{"formula": "Hf2Ti2N3", "sg": "C2/m", "case": "dilute Cd solute", "xc": "DFT-r2SCAN", "heat of solution of cadmium on the hafnium sublattice [eV]": 3.21, "solution energy of Cd on the Hf site at saturation [eV]": 3.21, "change in supercell volume on replacing one hafnium atom with cadmium [Å^3]": 2.9}